Computed values

Crystal & Symmetry & System & Theory & Remark & Quadrupole coupling eQVzz/h of ¹⁷O [MHz] & Net spin on the atom (in its Voronoi cell) [electrons] \\
\hline
α-quartz SiO2 & P3221 & B on Si's site next to F on O's site, charge -1, spin 1/2, about C1 symmetry, nucleus: O with 2 Si at 1.60 to 1.65 Å, 1.65 Å from the atom with the most spin, the higher in isotropic coupling's size of 2 such & r²SCAN on HSE06 geometries & this charge is never the stable one & -5.33 & 0.037 \\